N on the O site in baddeleyite-type hafnium(IV) oxide (O site type: 4 × Hf at mean 2.20 Å, spin polarization 1 μB at q = 0 and 0 μB at q = -1, metastable minimum used for q = 0) was studied in HSE (remark: one charge is never the lowest (negative U); such values missed their lab check), where its full width at half maximum of the emission band at 0 K for electron capture at charge 0 equals 0.54 eV.